Within HSE06 on r²SCAN geometries, an In atom (bonded to 6 O; 2.72 Å from the defect) at interstitial H (charge -1; as a hydroxyl; nearest metals In at 2.6 Å, Ga at 2.7 Å, In at 2.7 Å, In at 3.1 Å and Zn at 3.2 Å) in amorphous In-Ga-Zn-O (In:Ga:Zn = 10:1:1) (remark: such values missed their lab check, which had only other elements; a learned potential made the glass; metals trap two of the electrons, and in HSE06 such forms are almost never as stable as charge +1; includes a lasting rearrangement of the glass; the sign means little, as η is near 1) is found to have an indium-115 quadrupolar coupling C_Q of -120 MHz. a stack of MoS2, WS2 and WS2 (bottom to top) in AbA BcB AbA stacking (sites lettered from the bottom, anions in capitals, strained to a common lattice) was studied in r²SCAN+rVV10 (remark: not checked against measurements), where its separation of the closest atomic planes of layers 1 and 2 (numbered bottom to top) equals 3.120 Å and its separation of the closest atomic planes of layers 2 and 3 (numbered bottom to top) equals 3.132 Å.